Simulation summary

compound; system; method; E_vac − E_CBM [eV]
TiSn3S7Se; sheet; DFT-PBEsol; 6.02
InI (indium iodide); ultrathin sheet; DFT (LDA); 3.00
ordered W0.5Mo0.5S2; ultrathin sheet; DFT-PBE; 4.14
GaS; sheet, +0.8% uniaxial strain along a shortest lattice vector; SCAN; 3.55